Computed values

According to the study of a defect (r²SCAN+rVV10, against HSE06's band edges), V on In's site in InAl3Sb4 (space group P-43m) has a defect formation energy at mid-gap under the most favorable growth conditions of 1.40 eV.

According to the study of a defect (r²SCAN, against HSE06's band edges, with one trapped carrier's self-interaction removed), Bi on Te's site in CuZn2AlTe4 (space group I-42m) has a defect formation energy at mid-gap under the most favorable growth conditions of 1.28 eV.

According to the study of a defect (r²SCAN+rVV10, against HSE06's band edges), interstitial cobalt (Coᵢ) in Ag₂CdSiTeSe₃ (space group Cm, No. 8) has a defect formation energy at mid-gap under the most favorable growth conditions of 1.62 eV and an interstitial formation energy at mid-gap (elemental reference) of 1.33 eV.

According to the study of a defect (r²SCAN+rVV10, against HSE06's band edges), a tin atom occupying an antimony lattice site (Sn(Sb)) in wurtzite InSb has a defect formation energy at mid-gap under the most favorable growth conditions of 0.39 eV.

At the the study of a defect (r²SCAN, against HSE06's band edges, with one trapped carrier's self-interaction removed) level, Sr on Ca's site in Ca2SnO4 (space group Pbam) shows a defect formation energy at mid-gap under the most favorable growth conditions of 0.37 eV.

According to the study of a defect (r²SCAN+rVV10, against HSE06's band edges), interstitial Na in cinnabar (HgS) (space group P3221) has a defect formation energy at mid-gap under the most favorable growth conditions of 0.77 eV and an interstitial formation energy at mid-gap (elemental reference) of -1.06 eV.

According to the study of a defect (r²SCAN+rVV10, against HSE06's band edges), a ruthenium atom occupying a copper lattice site (Ru(Cu)) in CuGaTeSe (space group I2₁2₁2₁, No. 24) has a defect formation energy at mid-gap under the most favorable growth conditions of 2.53 eV.

According to the study of a defect (r²SCAN, against HSE06's band edges), a beryllium atom occupying an aluminum lattice site (Be(Al)) in Al₂CO (space group R3̄m, No. 166) has a defect formation energy at mid-gap under the most favorable growth conditions of 0.65 eV.

According to the study of a defect (r²SCAN, against HSE06's band edges), As on Se's site in MgBeSe2 (space group I-42d) has a defect formation energy at mid-gap under the most favorable growth conditions of 0.91 eV.

At the the study of a defect (r²SCAN+rVV10, against HSE06's band edges, with one trapped carrier's self-interaction removed) level, Sb on Te's site in Cd2ZnTe3 (space group Cc) shows a defect formation energy at mid-gap under the most favorable growth conditions of 0.49 eV and a mid-gap defect formation energy minimised over sites and allowed chemical potentials of 0.42 eV.

According to the study of a defect (r²SCAN+rVV10, against HSE06's band edges), interstitial cobalt (Coᵢ) in Sr₃PdAs₂ (space group Pnma, No. 62) has a defect formation energy at mid-gap under the most favorable growth conditions of 1.72 eV and an interstitial formation energy at mid-gap (elemental reference) of 1.72 eV.

At the the study of a defect (r²SCAN+rVV10, against HSE06's band edges) level, Mg on Lu's site in TlLuTe2 (space group R-3m) shows a defect formation energy at mid-gap under the most favorable growth conditions of -0.72 eV.

At the the study of a defect (r²SCAN+rVV10, against HSE06's band edges) level, a zinc atom occupying a silver lattice site (Zn(Ag)) in Ag₂SnTe₂S (space group Cmc2₁, No. 36) shows a defect formation energy at mid-gap under the most favorable growth conditions of 0.71 eV.

At the the study of a defect (r²SCAN, against HSE06's band edges) level, a rubidium atom occupying a barium lattice site (Rb(Ba)) in BaTi₅O₁₁ (space group P2₁/c, No. 14) shows a defect formation energy at mid-gap under the most favorable growth conditions of 0.79 eV.

According to the study of a defect (r²SCAN+rVV10, against HSE06's band edges, with one trapped carrier's self-interaction removed), an antimony atom occupying a silicon lattice site (Sb(Si)) in pyrophyllite dehydroxylate (Al₂Si₄O₁₁) has a defect formation energy at mid-gap under the most favorable growth conditions of 1.99 eV.

At the the study of a defect (r²SCAN, against HSE06's band edges) level, interstitial carbon (Cᵢ) in Al₂SnO₄ (space group Ama2, No. 40) shows a defect formation energy at mid-gap under the most favorable growth conditions of 5.43 eV and an interstitial formation energy at mid-gap (elemental reference) of 5.43 eV.

At the the study of a defect (r²SCAN+rVV10, against HSE06's band edges) level, a palladium atom occupying a silver lattice site (Pd(Ag)) in Ag₃AsSe₄ (space group Pmn2₁, No. 31) shows a defect formation energy at mid-gap under the most favorable growth conditions of 0.90 eV.

According to the study of a defect (r²SCAN, against HSE06's band edges, with one trapped carrier's self-interaction removed), a titanium atom occupying a vanadium lattice site (Ti(V)) in β-Zn₂V₂O₇ has a defect formation energy at mid-gap under the most favorable growth conditions of 1.02 eV and a mid-gap defect formation energy minimised over sites and allowed chemical potentials of 1.02 eV.

At the the study of a defect (r²SCAN, against HSE06's band edges) level, interstitial hydrogen (Hᵢ) in MgTa₂N₃ (space group P6₃/mcm, No. 193) shows a defect formation energy at mid-gap under the most favorable growth conditions of 1.85 eV.

According to the study of a defect (r²SCAN, against HSE06's band edges), interstitial gold (Auᵢ) in vysotskite (PdS) has a defect formation energy at mid-gap under the most favorable growth conditions of 1.45 eV and an interstitial formation energy at mid-gap (elemental reference) of 1.45 eV.

At the the study of a defect (r²SCAN+rVV10, against HSE06's band edges) level, interstitial silver (Agᵢ) in La₃Cu₃Bi₄ (space group I4̄3d, No. 220) shows a defect formation energy at mid-gap under the most favorable growth conditions of 2.10 eV and an interstitial formation energy at mid-gap (elemental reference) of 1.96 eV.

According to the study of a defect (r²SCAN, against HSE06's band edges), interstitial Al in 10H-SiC (space group P3m1) has a defect formation energy at mid-gap under the most favorable growth conditions of 5.46 eV and an interstitial formation energy at mid-gap (elemental reference) of 5.46 eV.

At the the study of a defect (r²SCAN, against HSE06's band edges) level, a tin atom occupying a phosphorus lattice site (Sn(P)) in ε-VO(PO₄) (space group Cc, No. 9) shows a defect formation energy at mid-gap under the most favorable growth conditions of 3.55 eV.

At the the study of a defect (r²SCAN+rVV10, against HSE06's band edges) level, Yb on Bi's site in Bi4As2Se3 (space group P-3m1) shows a defect formation energy at mid-gap under the most favorable growth conditions of 0.72 eV.